## hafnon (HfSiO4), Al_Si-H_i, charge +1, spin 1/2, about C1 symmetry, nucleus: H with 1 O at 0.98 Å and 1 Hf at 2.51 Å, part of the defect, 2.52 Å from the atom with the most spin
HSE06 results
A_iso(¹H): 0.47 MHz
axial component b of the ¹H hyperfine tensor (with A∥ = a + 2b): 3.78 MHz
∫(ρ↑ − ρ↓) dV over the atom's Voronoi cell: 0.000 electrons

## amorphous Ga-Zn-O with Ga:Zn = 2:1, Zn atom (neighbours O at 1.87, 1.94, 2.00 and 2.04 Å; nearest metal Ga at 3.04 Å), sample 6, generated by quenching, no defect introduced
r²SCAN ΔSCF results
remark: not checked against measurements; a learned potential made the glass
Zn 2p core-level binding energy shift relative to the Zn average in the defect-free film: -0.22 eV

## F-covered AlN(0001) having three F atoms for each four uppermost Al, at an adsorbed HF coverage of 2.0 nm⁻², reaction HF(g) → HF(surface, split or whole), 1.00 nm^2 surface supercell
HSE06//r²SCAN+rVV10 results
remark: not checked against measurements; a rebuilt layer, which a real surface needn't reach; the polar slab has an unscreened field
ΔE_r averaged over coverage from 0 to this value: -1.83 eV
average reaction energy from 1.0 per nm² to this coverage: -2.14 eV

## amorphous In-Ga-Zn oxide (In:Ga:Zn = 3:2:1), In atom (bonded to 6 O; 2.71 Å from the defect) at interstitial H (charge +1; as a hydroxyl; nearest metals Ga at 2.5 Å, In at 2.7 Å, Zn at 2.8 Å, Ga at 3.1 Å and In at 3.1 Å)
HSE06 on r²SCAN geometries results
remark: such values missed their lab check, which had only other elements; a learned potential made the glass; includes a lasting rearrangement of the glass
quadrupole coupling constant C_Q of ¹¹⁵In: -211 MHz

## cubic MgO (Fm-3m), Os_Mg defect, +2 charge state, total spin 1, point group close to D_4h
PBEsol on HSE06 geometries results
total spin-up minus spin-down population of the Mg atoms: 0.04 electrons
total spin-up minus spin-down population of the O atoms: 0.62 electrons
total spin-up minus spin-down population of the Os atoms: 1.34 electrons

## SnSSe/ZrS2 van der Waals bilayer in AbC AbC stacking, upper SnSSe layer with Se facing ZrS2, S facing vacuum and Sn in between, stacking sequence read from the bottom up, capital letters denote anions, lattice-matched by strain
optB86b-vdW results
remark: not checked against measurements
E_v vs. top-surface vacuum level: -6.314 eV
conduction band minimum relative to the top vacuum level: -5.762 eV

## reaction Co(Me-amd)2(g) + 8/3 O3(g) → Co(s) + 4 CO2(g) + 4 HCN(g) + 7 H2(g), Me-amd: N,N'-dimethylacetamidinate
ωB97M-V with measured sublimation enthalpies results
remark: this method missed its lab check
ΔH_r at 298 K: -16.53 eV

## α-cristobalite SiO2(101) slab terminated by 4.9 single Si–OH groups per nm² of surface, etch step (*O)3SiF + HF(g) + H2O(g) → (*O)2SiF2 + *OH + H2O(g) (HF breaking the Si-O back bond, with H2O as the proton's relay; biaxially strained by -2%), supercell cross-section 1.57 nm²
HSE06-D3(BJ)//r²SCAN+rVV10 results
remark: not checked against measurements
energy change on co-adsorbing the two unreacted molecules (negative means bound): -1.26 eV
net energy change from isolated reactants to isolated products: 0.34 eV
ΔE on going from isolated reactants to isolated products at the preferred site among those tested: -0.32 eV
ΔE_rxn from isolated reactants to adsorbed products (before desorption): -0.35 eV